First-principles data

With GGA-PBEsol, we obtain for a Li-on-Si substitution (LiSi) in 3C-SiC (defect charge -1, spin magnetic moment 2 μ_B) (remark: rough, as its electronic state depends on the k-points; sensitive to a small gap between the defect's levels) a bond-stretching force constant k between Li and its nearest C neighbor of 4.0 eV/Å², a Li–C stretching force constant for the 2nd nearest C atom of 3.4 eV/Å² and a spring constant for stretching between lithium and the 3rd to 4th closest carbon atoms of 2.3 eV/Å².